Calculated properties

At the r²SCAN+rVV10 level, Fm-3m PtIn2(111) on Fm-3m Ag(111) shows a work of separation of 1.70 J/m², a shortest distance across of 2.66 Å and a contact potential of -0.300 eV.
According to r²SCAN+rVV10, Pnna GeAsSe(001) covered by Pm-3m LaZn(100) (remark: this method failed a lab check: work of separation) has a work of separation of 2.24 J/m².
According to r²SCAN+rVV10, P63/mmc PtSb(10-11) on P63/mmc YCuO2(10-10) (remark: this method failed a lab check: work of separation) has a work of separation of 0.970 J/m².
At the r²SCAN+rVV10 level, Pm-3m HfRu(100) covered by Fm-3m ZrN(100), lattice match 2 shows a work of separation of 3.17 J/m², a shortest distance across of 2.33 Å and a contact potential of -1.84 eV.